Computed values

the Cl dopant at a twin boundary on the (21-31) plane of hcp ruthenium (occupying Ru lattice sites, 3.21 solutes per nm²) was studied in r²SCAN, where its min. Cl-Ru interatomic distance, d_min equals 2.33 Å, its net Bader charge of the Cl solute atom equals -0.49 e and its dilation normal to the GB plane relative to the clean GB equals 0.16 Å.